{"compound": "a-InZnO (In:Zn = 5:1)", "system": "In atom (bonded to 5 O at 2.09 to 2.26 Å), pristine structure from quench run 2", "method": "HSE06 on r²SCAN geometries", "remark": "such values missed their lab check, which had only other elements; a learned potential made the glass", "¹¹⁵In NMR quadrupolar coupling parameter C_Q [MHz]": 216}
{"compound": "1T-SnS2-monolayer-supported Ni3 cluster", "system": "lowest-energy structure found, surface reactions included", "method": "r²SCAN+rVV10", "remark": "this method missed its lab check; an atom lies within the surface; it reacts with the surface, and a lower structure may well be missing", "−E_form per atom of the adsorbed cluster, relative to isolated adatoms (positive = stable) [eV]": 0.03, "energy per atom above the bulk-metal reference [eV]": 0.44, "cohesive energy per atom of the adsorbed cluster, including its bonding to the surface, vs. free atoms (positive = bound) [eV]": 4.40}
{"compound": "gaseous AuMe(PMe3)", "system": "name: methyl(trimethylphosphine)gold", "method": "ωB97M-V//ωB97X-D3(BJ)", "proportion of C 2p character in the vertically ionised molecular orbital [%]": 55, "proportion of Au 6s character in the vertically ionised molecular orbital [%]": 23, "proportion of Au 5d character in the vertically ionised molecular orbital [%]": 10, "root-mean-square radius of the orbital emptied on vertical ionisation [Å]": 1.8}
{"compound": "the reaction CH2C(O)O* + O* → CHC(O)O* + OH* on Ru(10-11)", "method": "harmonic transition-state theory on RPBE//rev-vdW-DF2", "log10 of the forward rate constant in s⁻¹ at 200 °C, per site at unit coverages": -0.7, "log10 of the forward rate constant in s⁻¹ at 300 °C, per site at unit coverages": 1.8, "log10 of the forward rate constant in s⁻¹ at 400 °C, per site at unit coverages": 3.6, "log10(k_rev/s⁻¹) at 300 °C, per site at unit coverages": 5.4}
{"compound": "CH2C(O)CHC(CH)O adsorbed on Pt(111)", "method": "rev-vdW-DF2", "shortest C–Pt bond length between adsorbate and surface [Å]": 2.06, "shortest O–Pt bond length between adsorbate and surface [Å]": 2.13, "longest intra-adsorbate C-C bond length [Å]": 1.52, "largest C-O bond length inside the adsorbate [Å]": 1.29}
{"compound": "ZrO2 on Si(001) with an interfacial SiO2 layer", "system": "Si atom (bonded to 1 H at 1.48 Å, 1 O at 1.66 Å and 2 Si at 2.31 to 2.33 Å; 0.6 Å into the Si from the Si/SiO2 interface at the channel's upper face) in a stack", "method": "DFT-HSE06", "remark": "one small model of the interface", "IAO-derived net atomic charge q(Si) in the ground state [e]": 0.67}
{"compound": "atomic silicon adsorbed on molybdenum (110) with fluorine preadsorbed at 10.7 atoms/nm²", "system": "in-plane cell area 1.12 nm²", "method": "optB88-vdW//rev-vdW-DF2", "remark": "the same calculation in rev-vdW-DF2 missed its lab check on clean surfaces; the layer rearranges into a higher form than its reference, and a lower one may exist; the layer has a lower arrangement that the search missed", "ΔE_form (ref. SiH4(g) and H2(g)) [eV]": -0.59, "coverage-induced change in adsorption energy from the clean surface (positive if weaker) [eV]": 0.47}
{"compound": "single Sb impurity in OSG (SiCOH) with a CH3/Si ratio of 1", "system": "energetically preferred site of each cell, arithmetic mean over cells", "method": "PBEsol on r²SCAN geometries", "remark": "not checked against measurements; the glass is a bond-switching model", "E(2+/+) - E_VBM [eV]": 0.08, "E(+/0) - E_VBM [eV]": 2.13, "E(0/−) - E_VBM [eV]": 3.91}
{"compound": "gaseous N(OH)", "system": "name: hydroxonitrogen", "method": "r²SCAN-D4//ωB97X-D3(BJ)", "remark": "the singlet is spin-contaminated, so the true gap may differ much", "E(singlet) − E(triplet) [eV]": 0.38}
{"compound": "YB6", "space_group": "Pm-3m", "system": "at the r2SCAN equilibrium geometry", "method": "HSE06 + Boltzmann transport with a constant mean free path", "remark": "the same calculation in r2SCAN missed its lab check", "Hall carrier concentration nH at 295 K (from the magnitude of the mean RH) [×10²² cm⁻³]": 3.90, "Hall mobility per nanometre of carrier mean free path (T = 295 K) [cm2/V·s]": 1.01}
{"compound": "N adatom layer on the (111) face of nickel", "system": "in-plane cell area 0.85 nm²", "method": "r²SCAN+rVV10//rev-vdW-DF2", "remark": "not checked against measurements; its magnetic state may differ from rev-vdW-DF2's", "ΔEf per adsorbate at 18.9 nm^-2 vs. N2(g), mean [eV]": 1.28}
{"compound": "D019 MoIr3", "system": "Fuchs–Sondheimer p = 0, no grain-boundary scattering, averaged over orientations", "method": "PBEsol + a Boltzmann size-effect model", "remark": "not checked against measurements; its bulk resistivity comes from a calculation that missed its lab check", "film resistivity ρ at t = 5 nm, T = 295 K [μΩ·cm]": 22.9, "film resistivity ρ at t = 10 nm, T = 295 K [μΩ·cm]": 18.2, "film resistivity ρ at t = 20 nm, T = 295 K [μΩ·cm]": 15.7, "film resistivity ρ at t = 50 nm, T = 295 K [μΩ·cm]": 14.3}